Formula  System  Theory  Remark  ⁶⁷Zn quadrupolar coupling constant C_Q [MHz]
low-density a-InGaZnO4 model with ρ = 5.53 g·cm⁻³  Zn atom (bonded to 3 O at 1.82 to 2.06 Å), no defects, quench #2  LAK on r2SCAN geometries  such values missed their lab check; a learned potential made the glass  -49.4